First-principles data

At the r2SCAN+rVV10 level, Pbam Ti9Se2(010) on R-3m RbLaSe2(10-11) (remark: this method failed a lab check: work of separation) shows a work of separation (WoS) of 0.972 J m⁻².

At the r2SCAN+rVV10 level, cubic Ca(110) on cubic Ba<sub>3</sub>SnO(110) shows a work of separation (WoS) of 0.698 J m⁻², a shortest interatomic distance across the interface of 3.38 Å and a contact potential difference Φ(film) − Φ(substrate) of 1.19 eV.